First-principles data

r2SCAN+rVV10 gives a ferroelectric o-phase (Pca21) Hf0.5Zr0.5O2 (001) layer between two grounded Ti-terminated TiN (111) contacts (8 cation planes thick, ordered alloy, rock-salt TiN strained to fit the film, abrupt single-domain model, polarization counted from cubic fluorite, with 1 O removed for each outermost cation at its top interface, polarized toward the top interface, at the interface that the polarization points away from) (remark: not checked against measurements) an areal number density of film O to electrode Ti contacts of 22.7 per nm², a d_min(O_film–Ti_electrode) of 2.07 angstrom, an average contact length d_avg from oxygen in the film to titanium in the electrode of 2.16 angstrom, an areal number density of film Zr to electrode Ti contacts of 13.9 per nm², a d_min(Zr_film–Ti_electrode) of 2.89 angstrom and an average contact length d_avg from zirconium in the film to titanium in the electrode of 3.46 angstrom.